Computed values

InGa3PAs3 (space group R3m), Pb substituting for In, 1 in 4 by DFT-r2SCAN (remark: doubtful) → substitution energy 1.7 eV
Hf4TaNb3N8 (space group Pm), Zr substituting for Hf (site 3 of 4), 1 in 8 by DFT-r2SCAN → substitution energy 0.0 eV
Mg2Rh5AlB2 (space group P4/mbm), Ga substituting for B, 1 in 8 by DFT-HSE06 (remark: doubtful: it includes the strain energy of another functional's geometry) → substitution energy 1.5 eV
Bi5InLa2 (space group Cmmm, #65), substitutional Hg on the In site (Hg_In), substituted fraction x = 1/4 by PET-OMat-S (machine-learned potential) → substitution energy 0.1 eV
AlY3N (space group Pm-3m, #221), substitutional In on the Al site (In_Al), substituted fraction x = 1/8 by DFT-PBEsol → substitution energy -0.5 eV
Mg9InGa2 (space group P4/mmm), Ge substituting for Ga, 1 in 8 by DFT-PBEsol → substitution energy 0.0 eV
Mg3Pt4Zn (space group C2/m), In substituting for Zn, 1 in 4 by rev-vdW-DF2 (remark: doubtful: it includes the strain energy of another functional's geometry) → substitution energy 0.3 eV
AlNb2C MAX phase, substitutional Re on the Al site (Re_Al), substituted fraction x = 1/8 by DFT-PBEsol (remark: doubtful) → substitution energy 2.1 eV
Y5Ge3 (space group P63/mcm, #193), substitutional Mg on the Ge site (Mg_Ge), substituted fraction x = 1/12 by DFT-r2SCAN → substitution energy 3.2 eV
sulphotsumoite (Bi3Te2S), Bi-site Al (next to 3 S), substituted fraction x = 1/18 by optB88-vdW (remark: doubtful: it includes the strain energy of another functional's geometry) → substitution energy -0.9 eV
HfSe3 (space group P21/m, #11), substitutional W on the Se site (W_Se) (site 1 of 3), substituted fraction x = 1/24 by r²SCAN+D3(BJ) (remark: doubtful) → substitution energy 2.0 eV
ZrHf2S3Se3 (space group R3, #146), substitutional vanadium on the Zr site, substituted fraction x = 1/4 by rVV10 → substitution energy 2.7 eV
Ag6AuPd (space group P-6m2, #187), substitutional Cu on the Au site (Cu_Au), substituted fraction x = 1/6 by DFT-r2SCAN → substitution energy 0.6 eV
GeSi2 (space group Pmna), Co substituting for Si (next to 4 Si), 1 in 16 by BLYP (remark: doubtful: it includes the strain energy of another functional's geometry) → substitution energy 1.3 eV
Tl3Cu3Ta2S8 (space group P1), As substituting for S (site 1 of 4), 1 in 16 by r²SCAN+rVV10 → substitution energy 2.2 eV
C15 Cr2Nb, substitutional Pb on the Nb site (Pb_Nb), substituted fraction x = 1/8 by DFT-PBEsol → substitution energy 1.5 eV